Simulation summary

According to DFT-LDA, Al5InSb6 in No. 157 (+1% biaxial strain in the (0001) plane) has a lowest zone-center optical phonon frequency (negative if imaginary) of 41.16 cm-1.